Compound; Space group; System; Theory; Result; expt.
Hf5ZrN4 (001); C2/m; -; DFT (r2SCAN); surface formation energy 2.36 J/m²; -
Fe3AlC; R-3m; -; DFT (r2SCAN); "maximum local moment m_max 2.13 Bohr magnetons; magnetisation μ_0M 0.00 T; Fermi-level spin polarization magnitude 0.00 %; energy of the lowest non-ferromagnetic order relative to the ferromagnetic state -82 meV per magnetic atom"; -
α-aluminium fluoride; -; -; r²SCAN+rVV10; ΔH_f -3.91 eV per atom; formation enthalpy = -1510 kJ/mol (298 K)
strontium orthogermanate; Pna21; Cl interstitial defect; DFT (r2SCAN); change in total magnetic moment of the cell on adding one Cl atom 1 Bohr magnetons; -
Bi3TeS6; P-1; -; r²SCAN+rVV10; magnetic moment per atom 0.00 μB/atom; -
BaLa8CoSi6O26; P3; O interstitial; r²SCAN+U; "E_b of one added O atom 0.10 eV; volume occupied by a single inserted O atom 4.4 Å3; change in total magnetic moment of the cell on adding one O atom 0.00 Bohr magnetons; absolute value of the volume change upon addition of a single oxygen atom 4.43 Å3"; -
ThMoSi2 (210); Pnma; -; r²SCAN+rVV10; WF 3.88 eV; -
ScTi2N2; R-3m; -; DFT (r2SCAN); "weighted surface energy of the Wulff shape 1.67 J/m²; Wulff area ratio A_{hkl}/A_total for the dominant form 90 %; flatness of the equilibrium crystal habit 1; Wulff shape elongation 1.11; sphericity of the equilibrium crystal shape 0.82; E_form (5 nm NP) -1.517 eV per atom"; -
RbSbClF3; Pbca; -; DFT (r2SCAN); "position of the hole polaron level relative to the valence band edge 2.89 eV; energy gain upon hole self-trapping 1.24 eV"; -
ScMgAl2; P4/mmm; -; DFT (r2SCAN); "density ρ 2.75 g/cm^3; E_hull (compound itself excluded from the hull) 38 meV per atom; cohesive energy per atom 3.59 eV per atom; electronic DOS g(E_F) 0.30 per eV per atom"; -
Cu4Sn; I4/m; -; DFT (r2SCAN); ΔH_f 0.05 eV per atom; -
Ti3Sn7O20; Cmmm; -; DFT (r2SCAN); "Wulff shape elongation 1.34; flatness of the equilibrium crystal habit 1.061; Wulff area ratio A_{hkl}/A_total for the dominant form 37 %; weighted surface energy of the Wulff shape 1.27 J/m²; E_form (5 nm NP) -2.154 eV per atom; sphericity of the equilibrium crystal shape 0.90"; -